DFT results

Sc5Y2N7 [R-3m] by PET-MAD-S 1.6 (machine-learned potential) => G_Hill 147.3 GPa, isotropic Young's modulus in the Voigt–Reuss–Hill (VRH) scheme 344.6 GPa, elastic tensor component C11 363.6 GPa, elastic tensor component C12 79.28 GPa, elastic tensor component C13 73.36 GPa, elastic tensor component C33 388.3 GPa
Sr2ZrRuO6 [I4/m] by GGA-PBEsol => unit-cell parameter a 5.629 angstrom, c 8.073 angstrom, density ρ 6.018 g cm⁻³, mean distance to the closest neighbouring atom 2.109 angstrom, minimum first-shell distance around O 1.972 angstrom, longest O bond length in the first coordination shell 2.065 angstrom
Cu3Co [Cmmm], on the lattice of Fe3Co by GGA-PBE => average DOS within approximately ±0.2 eV of the Fermi level 0.604 states/eV per atom, mean magnitude of the group velocity on the Fermi surface 4.179 10⁵ m/s, spin polarisation of the electronic states near the Fermi level -45.92 %, maximum local spin moment 1.552 μ_B
CoPtB [Fmmm] by WC => average DOS within approximately ±0.2 eV of the Fermi level 0.975 states/eV per atom, spin polarisation of the electronic states near the Fermi level -52.05 %, maximum local spin moment 1.071 μ_B